DFT results

According to transition-state theory on optB88-vdW//r²SCAN+rVV10 (no better than guessing on published processes), the initial uptake of RuO4 after the inhibitor N,N-dimethylaniline (100 Pa; a full layer wherever it stays) on bare Ru(0001) versus amorphous SiO2 with 4.1 OH per nm² (precursor at 10 Pa) (remark: r2SCAN+rVV10 missed its lab check on sticking probabilities; first steps on ideal surfaces, not a film's selectivity; one patch of a glass that a learned potential made; the limits are for a further step that takes 1 s or no time; the slab has a lower form; this approach missed its lab check on selectivity; uptake on Ru(0001) may be too high) has a lower bound on log10 of the ratio of uptake rates, Ru(0001) to SiO2, at 150 °C of 10.1, a lower bound on log10 of the ratio of uptake rates, Ru(0001) to SiO2, at 250 °C of 9.0, a lower bound on log10 of the ratio of uptake rates, Ru(0001) to SiO2, at 350 °C of 8.2, a maximum log10 ratio of uptake rates, Ru(0001) over SiO2, at 150 °C (upper bound) of 22.2, a maximum log10 ratio of uptake rates, Ru(0001) over SiO2, at 250 °C (upper bound) of 21.1 and a maximum log10 ratio of uptake rates, Ru(0001) over SiO2, at 350 °C (upper bound) of 20.3.